Computed values

## Mn1 Ni5 Rh1 Ta1 (Pmmm), uniaxial [010] strain of +0.8%
PET-OMat-S (machine-learned potential) results
volume: 12 Å³/atom

## anti-ThCr2Si2-type Gd2BiO2
PET-OMat-S (machine-learned potential) results
volume: 21 Å³/atom